Computed values

SevenNet-0 (machine-learned potential) run on strontianite (SrCO3) (Pnma, orthorhombic), (001) surface plane, film 12.7 angstroms in thickness finished: surface energy per unit area = 0.6 J/m²
DFT-r2SCAN run on HfW (Cmmm, orthorhombic), (100) surface plane, film 10.0 angstroms in thickness (remark: doubtful: it includes the strain energy of another functional's geometry) finished: surface energy per unit area = 2.4 J/m²
DFT-PBE run on B2 W0.5Mo0.5, (110) surface plane, film 9.0 angstroms in thickness finished: surface energy per unit area = 3.1 J/m²
DFT (LDA) run on SiC (P63/mmc), (10-10) surface, 12.4 Å film (remark: doubtful: it includes the strain energy of another functional's geometry) finished: surface energy per unit area = 3.5 J/m² [measured: SiC (phase not stated): mean surface energy 2.8 J/m² (ceramic)]
SevenNet-l3i5 (machine-learned potential) run on epsilon-Ag3Sn (Pmmn, orthorhombic), (100) surface plane, film 9.8 angstroms in thickness finished: surface energy per unit area = 0.5 J/m²
MACE-MPA-0 (machine-learned potential) run on WMoN (I41md), (110) surface, 7.5 Å film finished: surface energy per unit area = 2.3 J/m²
WC run on Ba2Te3 (I41md, tetragonal), (110) surface plane, film 4.7 angstroms in thickness (remark: doubtful) finished: surface energy per unit area = 0.4 J/m²
PET-MAD-S 1.6+D3(BJ) (machine-learned potential) run on chalcopyrite CuGaSe2, (110) surface plane, film 7.9 angstroms in thickness finished: surface energy per unit area = 0.6 J/m²
DFT-PBE run on InGa2As3 (I-4m2, tetragonal), (100) surface plane, film 8.3 angstroms in thickness finished: surface energy per unit area = 0.5 J/m²
DFT-PBE run on Li3Mg2 (C2/m, monoclinic), (100) surface plane, film 21.6 angstroms in thickness finished: surface energy per unit area = 0.8 J/m²
DFT-r2SCAN run on Fe4B3 (C2/c), (001) surface, 3.7 Å film (remark: doubtful: it includes the strain energy of another functional's geometry) finished: surface energy per unit area = 3.3 J/m²
DFT-PBEsol run on Si2As2O (Cmc21, orthorhombic), (010) surface plane, film 12.6 angstroms in thickness finished: surface energy per unit area = 0.7 J/m²
rev-vdW-DF2 run on PdTeSe (P3m1), (11-20) surface, 7.8 Å film finished: surface energy per unit area = 0.9 J/m²
DFT (LDA) run on MnZn (Pm-3m), (110) surface, 4.2 Å film (remark: doubtful: it includes the strain energy of another functional's geometry) finished: surface energy per unit area = 2.1 J/m²
MACE-MPA-0 (machine-learned potential) run on rutile GeO2, (110) surface plane, film 6.3 angstroms in thickness finished: surface energy per unit area = 0.8 J/m²
DFT-PBE run on Pd4Se (P-421c, tetragonal), (001) surface plane, film 11.3 angstroms in thickness (remark: doubtful: it includes the strain energy of another functional's geometry) finished: surface energy per unit area = 1.1 J/m²
MEAM (force field) run on MnFeNi (I4mm, tetragonal), (100) surface plane, film 6.1 angstroms in thickness finished: surface energy per unit area = 2.0 J/m²
DFT (LDA) run on NaAlSSe (R3m, rhombohedral), (11-20) surface plane, film 16.2 angstroms in thickness finished: surface energy per unit area = 0.6 J/m²
DFT-r2SCAN run on CuTe (Fm-3m, cubic), (110) surface plane, film 3.8 angstroms in thickness (remark: doubtful: it includes the strain energy of another functional's geometry) finished: surface energy per unit area = 0.5 J/m²
DFT-r2SCAN run on CuCrS2 (R3m, rhombohedral), (11-20) surface plane, film 6.9 angstroms in thickness (remark: doubtful: it includes the strain energy of another functional's geometry) finished: surface energy per unit area = 0.8 J/m²
PET-OMAD-S (machine-learned potential) run on Ta2NbN3 (P-62m, hexagonal), (10-10) surface plane, film 8.9 angstroms in thickness finished: surface energy per unit area = 3.1 J/m²
DFT-PBEsol run on MgHg2 (I4/mmm, tetragonal), (100) surface plane, film 3.9 angstroms in thickness (remark: doubtful: it includes the strain energy of another functional's geometry) finished: surface energy per unit area = 0.6 J/m²
r²SCAN+rVV10 run on IrGe (Pnma, orthorhombic), (001) surface plane, film 9.4 angstroms in thickness (remark: doubtful: it includes the strain energy of another functional's geometry) finished: surface energy per unit area = 1.9 J/m²
DFT-PBE run on VSe (P63/mmc, hexagonal), (11-20) surface plane, film 7.3 angstroms in thickness (remark: not the ground state; doubtful) finished: surface energy per unit area = 0.7 J/m²